Simulation summary

At the anisotropic Eliashberg theory in r2SCAN level, N1 O5 Sc6 [#47] shows an anisotropic Migdal–Eliashberg critical temperature T_c calculated with r²SCAN of 13.1 K.

At the anisotropic Eliashberg theory in r2SCAN level, Ti4SiN3 [R-3m] shows an anisotropic Migdal–Eliashberg critical temperature T_c calculated with r²SCAN of 5.0 K.

According to anisotropic Eliashberg theory in r2SCAN, As1 Ga1 Nb6 [#200] has an anisotropic Migdal–Eliashberg critical temperature T_c calculated with r²SCAN of 24.7 K.

At the anisotropic Eliashberg theory in r2SCAN level, Ba1 Cu2 Zn9 [#141] shows an anisotropic Migdal–Eliashberg critical temperature T_c calculated with r²SCAN of 0.1 K.

At the anisotropic Eliashberg theory in r2SCAN level, C3 Sc1 W2 [#166] shows an anisotropic Migdal–Eliashberg critical temperature T_c calculated with r²SCAN of 15.8 K.

At the anisotropic Eliashberg theory in r2SCAN level, ordered Hf0.75Zr0.25C [#221] shows an anisotropic Migdal–Eliashberg critical temperature T_c calculated with r²SCAN of 0.0 K.

According to anisotropic Eliashberg theory in r2SCAN, TbThSe2 [R-3m] has an anisotropic Migdal–Eliashberg critical temperature T_c calculated with r²SCAN of 3.5 K.

At the anisotropic Eliashberg theory in r2SCAN level, Nb1 Ru1 Sn1 [#216] shows an anisotropic Migdal–Eliashberg critical temperature T_c calculated with r²SCAN of 17.0 K.